DFT results

r2SCAN meta-GGA run on tetragonal Nb₅W₄Al [P4/mmm, No. 123], neutral niobium-site vacancy (V(Nb)) (next to 4 Al, 6 Nb and 4 W), 40-atom cell, from the pure elements finished: E_form = 2.89 eV
HSE06 hybrid DFT run on monoclinic InAlSe₂ [Cc, No. 9], sulfur substitutional on selenium (S(Se)) (site 2 of 2), 1 in 16 (remark: doubtful: it includes the strain energy of another functional's geometry) finished: substitution energy E_sub = -0.24 eV
BEEF-vdW run on trigonal CaScCu₂Ge₂ [P-3m1, No. 164] finished: near-Fermi-level density of states (DOS, window half-width ≈ 0.4 eV) = 0.374 states/eV per atom
DFT (PBEsol) run on orthorhombic BaSr₃Pd [Cmc2₁, No. 36], (110)-oriented surface, 14.8 Å film (remark: doubtful: the cells may differ in a second way, such as a distortion that only some of them made, so their differences needn't come from the stated change) finished: γ_surf = 0.52 J/m^2
DFT (PBEsol) run on monoclinic CaMg₁₁Pd [C2/m, No. 12], neutral palladium-site vacancy (V(Pd)), 52-atom cell, from the pure elements finished: E_form = 2.31 eV
r2SCAN meta-GGA run on hexagonal Mo₄InGeC₂ [P-6m2, No. 187] finished: cell length a = 3.139 Å, c-axis lattice parameter = 13.10 Å, crystal density = 8.844 g/cm³, average nearest-neighbour interatomic distance = 2.295 Å, min. internuclear distance = 2.103 Å
EV93 run on HfSeHBr, isolated sheet (remark: doubtful) finished: ionization energy = 5.80 eV
r2SCAN meta-GGA run on tetragonal Co₄ZnGa₃ [P4/mmm, No. 123], (110)-oriented surface, 6.0 Å film (remark: doubtful) finished: γ_surf = 1.57 J/m^2